Formula  Case  Functional  Remark  net charge of the adsorbed species by Bader partitioning [e]  Shift in the local vacuum level above the surface upon adsorption [eV]
AlMe2Cl adsorbed on bare β-Ga2O3(010)  molecular adsorbate, areal density 0.73 nm⁻²  r²SCAN+rVV10  the surface is metastable, as it has a lower form; at best metastable, as a reacted form is lower in r2SCAN+rVV10  0.49  -0.04